Simulation summary

At the DFT (r2SCAN) level, MoCo3Si4 in R3, no. 146 (-3% (10-10) biaxial strain) shows a density of states within about 0.2 eV of the Fermi level of 0.714 states/eV per atom and a mean in-plane stress, positive in tension of -12.55 GPa. At the r2SCAN+rVV10 level, SnO in I4/m, no. 87 (+1.2% (100) biaxial strain) shows a hole mass (harmonic mean over directions) of 1.000 m_e, an energy relative to the unstrained cell of 0.683 meV/atom and a mean in-plane stress, positive in tension of 0.554 GPa. According to DFT (r2SCAN), Ga2Al5Sb7 in R3m (+2% biaxial strain in the (0001) plane) has a volume of 30.3 Å³/atom. According to HSE06+D3, C6H14O5 in C2, no. 5 (under 3 GPa pressure) has a lattice constant a of 10.32 Å, a lattice constant b of 7.081 Å, a lattice constant c of 4.796 Å, a density of 1.641 g/cm³ and a mean distance to the nearest neighbour of 1.048 Å.